Simulation summary

| Crystal | Symmetry | Case | Method | Directional harmonic mean hole mass ⟨1/m_h*⟩⁻¹ [m_e] | Strain energy per atom [meV per atom] | Uniaxial normal stress (compression negative) [GPa] |
|---|---|---|---|---|---|---|
| Ge2Sc2Te5 | P-3m1, No. 164 | +3% uniaxial strain along [1-100], other dimensions held | rVV10 | 0.783 | 5.918 | 2.061 |